Computed values

trigonal Ga₂Al₄N₃P₃ [P3m1], substitutional Te on the P site (TeP) (next to 4 Ga), 1 in every 12 substituted / PET-MAD-S 1.6 (machine-learned potential) / energy of substitution 1.19 eV
monoclinic Rh₃Cu₇ [C2/m], (110) slab, 3.5 Å thin film / PET-MAD-S 1.6 (machine-learned potential) / specific surface energy 2.11 J/m²
rhombohedral CdZn₂S₂Se [R3m], (112̄0) slab, 7.9 Å thin film / PET-MAD-S 1.6 (machine-learned potential) / specific surface energy 0.32 J/m²
KTl2F7 [Cmmm] / HSE06+BSE / binding energy E_b of the lowest-energy direct exciton 0.963 eV / photon energy of the first optically allowed exciton resonance 2.977 eV / RI at 589 nm (incl. excitons) 1.748
monoclinic ordered Ba₁.₅Ca₀.₅PdO₃ [C2] / HSE06 / computed E_gap 2.13 eV
Ir3Si7 [Im-3m], neutral Ir vacancy, 40-atom cell, Ir-rich / r2SCAN+D3(BJ) / formation energy E_f 5.23 eV
rhombohedral TiCo₂Al₂ [R3m], (112̄0) slab, 4.1 Å thin film / EAM (force field) (remark: doubtful: the cells may differ in a second way, such as a distortion that only some of them made, so their differences needn't come from the stated change) / specific surface energy 1.56 J/m²
monoclinic InGaBP₃ [Cm] / HSE06 / minimum distance between any two atoms 1.972 Å
BaCaTe4 [P4/nbm], (100) surface, 13.8 Å film / r²SCAN / specific surface energy 0.41 J/m²
orthorhombic Ti₃HfCN₃ [Amm2], substitutional Zr on the Ti site (ZrTi) (next to 1 C and 5 N), doped with 8.33% zirconium / r²SCAN / cell parameter a 3.093 Å / length of lattice vector b 8.723 Å / lattice parameter c 6.180 Å / mean distance between the dopant and its 6 nearest neighbours 2.239 Å / change in average atomic volume 1.667 %
GdHg, (110) film, about 13 Å thick, with La for the outermost Gd / HSE06 / magnetization M 2.37 Bohr magnetons per atom
tetragonal U₂Pd₂In [P4/mbm], (100) slab, 3.7 Å thin film / PBEsol / magnetization M 1.00 Bohr magnetons per atom
trigonal WMo₂VSe₈ [P3m1] / HSE06 / electronic density of states near the Fermi level (within about 0.4 eV) 0.042 states/eV per atom / spin polarization ratio near the Fermi energy 24.19 % / maximum local spin moment 1.247 μB
orthorhombic Mg₆Zn₂S₃O₂SeTe₂ [Pmm2] / MACE-MPA-0 (machine-learned potential) (remark: doubtful: it relaxed to a cell whose proportions differ from the given one's by over 8%) / formation enthalpy -1.20 eV/atom
tetragonal Nb₁₄FePt [P4/mmm], neutral Nb vacancy (VNb) (site 2 of 5), 32-atom supercell / r2SCAN+rVV10 / electronic density of states near the Fermi level (within about 0.4 eV) 0.888 states/eV per atom / spin polarization ratio near the Fermi energy -1.36 % / total spin moment per cell 3.542 μB / maximum local spin moment 2.554 μB
cubic Ti₄P₃ [I4̄3d], substitutional As on the P site (AsP), 1 in every 12 substituted / HSE06 / electronic density of states near the Fermi level (within about 0.4 eV) 0.510 states/eV per atom